crystal, case, method, remark, core-level Si 2p binding-energy shift (relative to the same atom without the defect) [eV]
SiO2/Si(001) stack (structure 2), Si atom (bonded to 4 O at 1.62 to 1.65 Å; 3.9 Å from the defect's centre; 2.3 Å into the amorphous SiO2 from the other interface) at interstitial H (charge +1; 5.4 Å into the amorphous SiO2 from the interface) in a stack, r2SCAN ΔSCF on HSE06 geometries, atoms' shifts narrowly missed their lab check; one small model of the interface; the frozen core made Si's shifts 12% too large in test molecules, 0.62